crystal & method & remark & result \\
\hline
D88 Ti$_5$Si$_3$ (10$\bar{1}$1) contact on trigonal Si$_3$N$_4$ (10$\bar{1}$0) & r2SCAN+rVV10 with HSE06 band edges & this method failed a lab check: a barrier's change between two metals on one substrate & barrier height Φ$_{Bn}$ 3.77 eV; barrier height Φ$_{Bp}$ 2.38 eV \\
cubic ScPt$_3$ (110) contact on perovskite GdScO$_3$ (001) & r2SCAN+rVV10 with HSE06 band edges & this method failed a lab check: a barrier's change between two metals on one substrate; 4f levels left out & barrier height Φ$_{Bn}$ 3.60 eV; barrier height Φ$_{Bp}$ 2.68 eV \\
Sn/ZnTe (110) Schottky contact & r2SCAN with HSE06 band edges & this method failed a lab check: a barrier's change between two contacts on one III–V crystal; this method failed a lab check: a barrier's change between two nitrides or other such compounds on Si or Ge & barrier height Φ$_{Bn}$ 1.13 eV; barrier height Φ$_{Bp}$ 0.830 eV \\
Cmcm ZrSi2(001) on P3121 GeO2(10-10) & r2SCAN+rVV10 with HSE06 band edges & this method failed a lab check: a barrier's change between two metals on one substrate & barrier height Φ$_{Bn}$ 0.433 eV; barrier height Φ$_{Bp}$ 5.00 eV \\
Fm-3m Al(100) on Pa-3 PtP2(100) & r2SCAN+rVV10 with HSE06 band edges & this method failed a lab check: a barrier's change between two metals on one substrate & barrier height Φ$_{Bn}$ 0.984 eV; barrier height Φ$_{Bp}$ 0.774 eV \\
Ir (111) deposited on zircon-type HfSiO$_4$ (100) & r2SCAN+rVV10 with HSE06 band edges & - & barrier height Φ$_{Bn}$ 3.14 eV \\
cubic HfRu (110) contact on cubic ScPtSb (110) & r2SCAN+rVV10 with HSE06 band edges & this method failed a lab check: a barrier's change between two metals on one substrate & barrier height Φ$_{Bn}$ 0.744 eV; barrier height Φ$_{Bp}$ 0.0330 eV \\
orthorhombic RuB$_2$ (001) contact on cubic ZrO$_2$ (111), fit 2 & r2SCAN+rVV10 with HSE06 band edges & this method failed a lab check: a barrier's change between two metals on one substrate & barrier height Φ$_{Bn}$ 1.33 eV; barrier height Φ$_{Bp}$ 3.67 eV \\
hexagonal WB$_2$ (0001) contact on rhombohedral NiBr$_2$ (0001) & r2SCAN+rVV10 with HSE06 band edges & this method failed a lab check: a barrier's change between two metals on one substrate & barrier height Φ$_{Bn}$ 1.02 eV; barrier height Φ$_{Bp}$ 2.27 eV \\
CsCl-type ThTe (111) contact on TiO$_2$ (101) [P4$_2$/mnm] & r2SCAN+rVV10 with HSE06 band edges & this method failed a lab check: a barrier's change between two metals on one substrate & barrier height Φ$_{Bn}$ 0.444 eV; barrier height Φ$_{Bp}$ 2.93 eV \\
ZrGe$_2$/Ge (110) Schottky contact & r2SCAN with HSE06 band edges & - & barrier height Φ$_{Bn}$ 0.590 eV; barrier height Φ$_{Bp}$ 0.0625 eV \\
orthorhombic Pd$_2$B (110) contact on loellingite FeAs$_2$ (001), fit 3 & r2SCAN+rVV10 with HSE06 band edges & this method failed a lab check: a barrier's change between two metals on one substrate & barrier height Φ$_{Bn}$ 0.716 eV; barrier height Φ$_{Bp}$ 0.607 eV \\
Pm-3m RuAl(100) on F-43m ScPdSb(100) & r2SCAN+rVV10 with HSE06 band edges & this method failed a lab check: a barrier's change between two metals on one substrate & barrier height Φ$_{Bn}$ 0.571 eV; barrier height Φ$_{Bp}$ -0.171 eV \\
W (110) deposited on La-terminated X1 oxyorthosilicate-type La$_2$SiO$_5$ (010) & r2SCAN+rVV10 with HSE06 band edges & - & barrier height Φ$_{Bn}$ 1.93 eV \\
Fm-3m Al(100) on P63cm YInO3(10-10) & r2SCAN+rVV10 with HSE06 band edges & this method failed a lab check: a barrier's change between two metals on one substrate & barrier height Φ$_{Bn}$ -0.00641 eV; barrier height Φ$_{Bp}$ 3.58 eV \\
hexagonal Mg (10$\bar{1}$1) contact on hexagonal SrAgP (10$\bar{1}$0) & r2SCAN+rVV10 with HSE06 band edges & this method failed a lab check: a barrier's change between two metals on one substrate & barrier height Φ$_{Bn}$ 0.860 eV; barrier height Φ$_{Bp}$ 0.0825 eV \\